crystal; symmetry; system; theory; remark; energy released on relaxing charge state -2 from the equilibrium geometry of charge state -1 to its own [eV]
monoclinic hafnia; P21/c; cobalt interstitial (Co_i), net magnetization 0 μB (q = -1), 1 μB (q = -2); HSE06; "a lower electronic state was found; one charge is never the lowest (negative U); from an extrapolated curve; such values missed their lab check"; 2.45